DFT results

r2SCAN meta-GGA gives tetragonal BaSrCa$_2$Au (space group P4/mmm) an interband contribution to ε$_2$ at 3 eV of 2.6 and an interband contribution to ε$_2$ at 5 eV of 2.4.